According to PBE0-D3(BJ), gaseous SeMe(NiPr2) has a Se-C distance (centre to ligand) of 1.942 Å, a Se-N distance (centre to ligand) of 1.840 Å, an intrinsic atomic orbital charge on the central Se of 0.28 e and a Bader charge on the central Se of 0.45 e. According to ωB97X-D3(BJ), gaseous Se(tBu)Cl⁺ (doublet, cation of: (tert-butyl)chloroselenium) has a Se-C distance (center to ligand) of 1.975 Å, a Se-Cl distance of 2.069 Å and a C-Se-Cl angle of 103 degrees. At the PBE0-D3(BJ) level, gaseous SeMeI shows a Se-C distance (centre to ligand) of 1.941 Å, a Se-I distance (centre to ligand) of 2.504 Å, an intrinsic atomic orbital charge on the central Se of 0.09 e and a Bader charge on the central Se of 0.11 e. At the ωB97X-D3(BJ) level, gaseous Se(CF3)⁻ (singlet, anion of: (trifluoromethyl)selenium) shows a Se-C distance of 1.905 Å.